Calculated properties

wurtzite beryllium oxide (P6_3mc, #186), (11-20) surface plane, 8.1 Å thick; PBE0@PBE; conduction band minimum below the vacuum level 0.7 eV; vs observed: BeO (P63mc): electron affinity 1.5 eV
CoFe (Cmmm, #65), (100) surface plane, 5.6 Å thick; PBEsol; average nearest-neighbor distance 2.333 angstrom; separation of the film's two opposite outermost atomic planes 4.105 angstrom; shortest nearest-neighbor distance 2.324 angstrom
Al3P2As, (100) film, about 8 Å thick ({110} on the underlying cubic axes), with N for the outermost As; PBEsol; ionization potential (IP) 5.3 eV
Ge3Ni3PdSi (Pm, #6); PBEsol; E_f -0.4 eV per atom
CGeSi4 (P3m1, #156); PBE (remark: doubtful: it includes the strain energy of another functional's geometry); E_f 0.4 eV per atom
wurtzite CdS (P63mc), (10-10) surface, 7.2 Å film; PBEsol; surface energy σ 0.4 J/m2
hexagonal close-packed zirconium, hafnium substitutional, 6.25% Hf-doped; r²SCAN; density of states within about 0.4 eV of the Fermi energy 0.946 states/eV per atom
In2Mg (C2/m, #12), (010) surface plane, 4.3 Å thick; PBEsol; density of states within about 0.2 eV of the Fermi energy 0.693 states/eV per atom